Computed values

With PET-OMat-S (machine-learned potential), we obtain for the (001) surface of Ni2Al5 [C2/c] (16.5 Å film) a surface energy per unit area of 1.50 J m-2. Calculations on lead tetroxide (100) [No. 55] (13.6 Å film) with r²SCAN yield an ionization potential (IP) of 6.27 eV. With rev-vdW-DF2, we obtain for YAg8 (110) [No. 139] (12.4 Å film) a vacuum work function of 4.40 eV. Calculations on Rb2AgCl7 [No. 12] with DFT-LDA (remark: doubtful) yield a directionally averaged hole effective mass (harmonic mean) of 3.674 mₑ. Calculations on Mn2AuC [No. 166] with PBEsol+DMFT yield a maximum long-time d-shell magnetic moment in the paramagnetic phase of 2.462 μ_B and a maximum instantaneous local moment of a d shell of 2.929 μ_B. With r²SCAN, we obtain for YSc5InN7 [Cm] a lattice constant a of 10.23 Å, a cell length b of 4.588 Å and a length of lattice vector c of 7.253 Å. With r²SCAN, we obtain for WNi2 (110) [No. 71] (4.2 Å film) a mean nearest-neighbour distance of 2.484 Å, an extent of the slab's atomic coordinates along the surface normal of 2.020 Å and a shortest nearest-neighbor distance of 2.467 Å. Calculations on a sheet of HfSeTe [P-3m1] (2 layers) with vdW-DF2 yield an EA of 5.00 eV.